| Formula | Symmetry | Method | Remark | Mixing energy relative to RbIO$_3$ and KIO$_3$ in the Pmn21 structure [meV atom⁻¹] |
|---|---|---|---|---|
| RbKI$_2$O$_6$ | Pm | GGA-PBEsol | doubtful: the cell and its end members may not have kept one structure | 0.795 |